Simulation summary

When a surface W atom (bonded to 10 W, and to F of the adsorbate; level with the adsorbate-free surface's top heavy atom; one of 8 alike) beside reacted MoF6 (split into F4Mo (on W) and 2 × F (on W)) on pristine W(110) (0.88 nm⁻² coverage) is calculated with PBEsol ΔSCF on r2SCAN+rVV10 geometries (remark: its lab check passed, but had no case like this; other products may be lower), the W 4f7/2 binding energy (referenced to the Fermi level, calibrated to one measured line) is 31.43 eV and the W 4f7/2 BE shift from the substrate signal is 0.03 eV.